{"formula": "WSn2", "sg": "P6222", "case": "(0001) surface, 7.5 Å film", "xc": "PBEsol", "work function Φ [eV]": 4.39}